Simulation summary

crystal; space group; system; method; remark; ΔE_sub [eV]
ordered Hf0.25Ti0.75Si; Pm; tungsten-on-hafnium substitution, 1 of 4 replaced; PBEsol; -; 1.6
antifluorite Mg2Ge; -; antimony-on-germanium substitution, 1 of 8 replaced; PBE; -; 0.1
ordered Cd0.5Hg0.5Te; P-4m2; lithium-on-cadmium substitution, 1 of 8 replaced; PET-OMat-S (machine-learned potential); -; -0.5
kotulskite (PdTe); -; gold-on-palladium substitution, 1 of 16 replaced; LDA; doubtful: it includes the strain energy of another functional's geometry; 0.8
Si2CGe; P3m1; antimony-on-germanium substitution, 1 of 9 replaced; PET-OMAD-S (machine-learned potential); -; 1.4
LaYAl2O6; R32; germanium-on-aluminum substitution, 1 of 8 replaced; PBEsol; -; 6.5
ordered Zr0.5Ti0.5Si2; Amm2; molybdenum-on-titanium substitution, 1 of 5 replaced; PBEsol; -; 1.5
Sb2SeTe2; R3m; magnesium-on-antimony substitution (next to 3 Se and 3 Te), 1 of 14 replaced; PET-OMat-S+D3(BJ) (machine-learned potential); -; -1.7
HfNb3C4; R-3m; titanium-on-hafnium substitution, 1 of 4 replaced; MACE-MPA-0 (machine-learned potential); -; 0.3
Y5Si3; P63/mcm; Ge substituting for Si, 1 in 12; PET-MAD-S 1.6 (machine-learned potential); -; -0.4
NiCo2S4; I41/amd; chromium-on-nickel substitution, 1 of 4 replaced; PBEsol; -; 0.6
MoVS4; P-6m2; bismuth-on-vanadium substitution, 1 of 4 replaced; PBE+D3(BJ); -; 5.0
2H-MoS2; P63/mmc; Fe substituting for Mo, 1 in 8; LDA; doubtful: it includes the strain energy of another functional's geometry; 2.9
Ge2CSi7; P1; aluminum-on-germanium substitution (site 2 of 2), 1 of 8 replaced; r²SCAN; -; 0.8
WSSe; P3m1; arsenic-on-sulfur substitution (site 3 of 4), 1 of 12 replaced; LDA; doubtful: it includes the strain energy of another functional's geometry; 2.0
MgCr2O4; I41/amd; nitrogen-on-oxygen substitution, 1 of 16 replaced; PBEsol; -; 3.4